GaAl2B2N5 in Cm was studied in LDA (remark: doubtful), where its hole mass (harmonic mean over directions) equals 0.828 m_e.

Within PBEsol, Cd2As3I in C2/c is found to have a hole mass (harmonic mean over directions) of 0.502 m_e.

BaHf2O6Sr in P4/mmm, tetragonal (+2% uniaxial strain along [110]) was studied in LDA (remark: doubtful: the cells may differ in a second way, such as a distortion that only some of them made, so their differences needn't come from the stated change), where its hole mass (harmonic mean over directions) equals 1.242 m_e.

Within PBE, C7Si6Sn in I-4m2, tetragonal (+1% biaxial strain in the (001) plane) is found to have a hole mass (harmonic mean over directions) of 0.717 m_e, an energy relative to the unstrained cell of 2.614 meV/atom and a mean in-plane stress, positive in tension of 3.745 GPa.

In2O8PV in Amm2, orthorhombic was studied in r2SCAN (remark: doubtful), where its hole mass (harmonic mean over directions) equals 1.688 m_e.

Al2BN3 in P3m1 was studied in PBE, where its hole mass (harmonic mean over directions) equals 0.826 m_e.

KLaO6Zr2 in P4/mmm, tetragonal was studied in LDA (remark: doubtful), where its hole mass (harmonic mean over directions) equals 1.594 m_e.

Within PBEsol, K2NiF4-type strontium orthostannate in I4/mmm, tetragonal (-1.6% biaxial strain in the (110) plane) (remark: doubtful) is found to have a hole mass (harmonic mean over directions) of 1.333 m_e.

GaIn2N4Y in I-4, tetragonal was studied in PBEsol, where its hole mass (harmonic mean over directions) equals 2.551 m_e.

Zn4GeSiO8 in I-4 (+2% uniaxial strain along [110], other dimensions held) was studied in PBE (remark: doubtful), where its hole mass (harmonic mean over directions) equals 3.539 m_e.

cubic lithium bismuthide (+2.4% biaxial strain in the (001) plane) was studied in PBEsol (remark: doubtful: the gap is so narrow that the bands may be inverted), where its hole mass (harmonic mean over directions) equals 0.165 m_e.

Within WC, MgSe2Zn in R-3m, rhombohedral (remark: doubtful: the gap is so narrow that the bands may be inverted) is found to have a hole mass (harmonic mean over directions) of 0.560 m_e.

Within PBEsol, rock salt sodium iodide (+1% biaxial strain in the (111) plane) is found to have a hole mass (harmonic mean over directions) of 0.734 m_e, an energy relative to the unstrained cell of 0.517 meV/atom and a mean in-plane stress, positive in tension of 0.257 GPa.

Within r2SCAN+rVV10, O8SiSnZr2 in Cmm2, orthorhombic is found to have a hole mass (harmonic mean over directions) of 2.009 m_e.

Al2BGaN4 in Fmm2, orthorhombic was studied in PBEsol (remark: doubtful), where its hole mass (harmonic mean over directions) equals 0.561 m_e.

Al4AsPSb2 in Cm, monoclinic was studied in PBEsol (remark: doubtful), where its hole mass (harmonic mean over directions) equals 0.222 m_e.

Within PBE, Na2H4NiSe2O10 in P-1 (+2% biaxial strain in the (100) plane) (remark: doubtful: the differences between the cells may be largely numerical noise or rounding) is found to have a hole mass (harmonic mean over directions) of 7.672 m_e.

Within r2SCAN, Pb2ZrSnO6 in P4mm is found to have a hole mass (harmonic mean over directions) of 0.996 m_e.

A 2D form of Bi2S3 (bismuth trisulfide) (+1% biaxial strain in its plane) was studied in GLLB-SC, where its hole mass (harmonic mean over directions) equals 1.160 m_e.

Al5GaN3P3 in Cm, monoclinic (+0.5% biaxial strain in the (001) plane) was studied in PBEsol (remark: doubtful), where its hole mass (harmonic mean over directions) equals 0.423 m_e.

Within PBE, rock salt magnesium sulphide (+0.75% biaxial strain in the (111) plane) is found to have a hole mass (harmonic mean over directions) of 0.499 m_e.

A 2D form of GeP (germanium phosphide) was studied in GLLB-SC, where its hole mass (harmonic mean over directions) equals 0.347 m_e.

Cu2InO4Sc in C2/m, monoclinic (-4.5% biaxial strain in the (010) plane, other dimensions held) was studied in LDA (remark: doubtful), where its hole mass (harmonic mean over directions) equals 2.057 m_e.

Ge2N4Si in P21/m, monoclinic was studied in PBEsol, where its hole mass (harmonic mean over directions) equals 1.317 m_e.